DFT results

## Pd3S2(10-11) surface (R32, rhombohedral), 4.4 Å film
TM results
WF: 4.82 eV

## CoNiGe2(010) surface (Pmn2_1, orthorhombic), 10.6 Å film
r²SCAN results
WF: 4.75 eV

## La3Cu2Sn2(100) surface (Immm, orthorhombic), 6.6 Å film
r²SCAN results
WF: 3.54 eV

## AuIn (P63/mmc), (10-10) surface, 3.7 Å film
HSE06 results
WF: 4.03 eV

## Rh2In2Sn (P-3m1), (10-10) surface, 7.7 Å film
HSE06 results
WF: 4.47 eV

## PtPd2Ag6(100) surface (C2/m, monoclinic), 12.7 Å film
r²SCAN results
WF: 4.27 eV

## Ba2NiZn(11-20) surface (R3m, rhombohedral), 4.3 Å film
PBEsol results
WF: 2.46 eV

## Mn2Fe5 (P-1), (010) surface, 10.6 Å film
HSE12s results
WF: 3.60 eV